Formula; Case; Theory; Remark; Result
H interstitial near the Ge(001) interface with Al₂O₃; 0.2 Å into the Ge from interface 1, the upper (001) face of Ge against Al2O3, bonded to 1 O at charge +1, bonded to 1 Ge at charge -1; HSE; "one site in one model; a metastable level; not converged with the cell's size; this method missed its lab check"; "vertical level above valence band of Ge (charge 0 to -1) 0.28 eV; relaxation energy after the vertical transition (charge 0 to -1) 0.23 eV; mass-weighted displacement ΔQ between the charge states (0/-1) 3.5 amu^½ Å"
oxygen vacancy near the interface of germanium (111) with GeO₂; 4.7 Å into the amorphous GeO2 from interface 1, at a site bonded to 2 Ge; HSE; "one site in one model; one charge is only metastable; this method missed its lab check; includes rebonding"; "vertical level above valence band of Ge (charge +1 to 0) 0.84 eV; relaxation energy after the vertical transition (charge +1 to 0) 2.49 eV; mass-weighted displacement ΔQ between the charge states (+1/0) 18.3 amu^½ Å"